Calculated properties

formula & symmetry & system & functional & result \\
\hline
Hf6N9Sc & P-31m, no. 162 & - & DFT-HSE06 & bandgap calculated with spin–orbit coupling (SOC) 2.33 eV \\
Cu3Hg2Pt4 (010) & Cmmm, no. 65 & - & DFT-r2SCAN & work function Φ 4.42 eV \\
La4O4S2Se & Amm2, no. 38 & - & DFT-r2SCAN & bulk modulus K 84 GPa \\
B6Mg4O13 & I-43m, no. 217 & - & HSEsol & total magnetic moment per atom 0.00 Bohr magnetons per atom \\
HRuZn3 & Imma, no. 74 & - & DFT-r2SCAN & elastic shear modulus 46 GPa; E 124 GPa \\
Cd3TeSe2 & Imm2 & - & DFT-HSE06 & volume 31.0 Å^3/atom \\
L12 NbZn3 & - & - & DFT-PBEsol & bulk modulus K 140 GPa \\
K5Mo4O16Sb & P-1, no. 2 & neutral vacant oxygen site (Va_{O}) & DFT-r2SCAN & change in total supercell magnetisation on introducing a vacancy 0.00 μB \\
F2InKO2 & P4_2/mmc, no. 131 & - & DFT-r2SCAN & total magnetic moment per atom 0.00 Bohr magnetons per atom \\
BiIn3O6 & Ia-3, no. 206 & - & DFT-r2SCAN & calculated density 7.67 g/cm^3; formation energy with respect to competing phases 64 meV/atom; cohesive energy Ec 4.30 eV/atom \\
Au3Sb4Tb3 & I-43d, no. 220 & - & DFT-r2SCAN & volume 24.3 Å^3/atom \\
Nd3Rb3S5Se & P6_3, no. 173 & - & DFT-r2SCAN & electronic contribution to the dielectric constant from r2SCAN 4.55 \\
AsBiO4 & P2_1/m, no. 11 & - & DFT-HSE06 & theoretical smallest direct gap 5.03 eV \\
BCLi & P6_3/mmc, no. 194 & - & evGW0 from r²SCAN & minimum direct band gap (evGW0) 2.10 eV \\
CeCo2P2 & I4/mmm, no. 139 & - & DFT-r2SCAN & formation enthalpy -1.02 eV/atom \\
Rb2Zn2O3 & C2/m & Li on Zn's site & derived from HSE06, and from the study of a defect (r²SCAN, against HSE06's band edges, with one trapped carrier's self-interaction removed) & depth of the dopant acceptor level from the nearest band edge 1.22 eV \\